Computed values

According to DFT (r2SCAN), a (001) slab of Ru₅Sc₆Sn (Immm, No. 71) (slab thickness = 6.8 Å) has a mean distance to the nearest neighbour of 2.735 Å, a distance between the film's outermost nuclei of 4.824 Å and a shortest distance between two atoms of 2.652 Å.
According to DFT (r2SCAN), a V_Co[0] center in AsCoO₄ (Pnc2, No. 30) (48-atom supercell) has a net spin moment of the cell of 3 μB and a largest spin moment on one atom of 0.558 μB.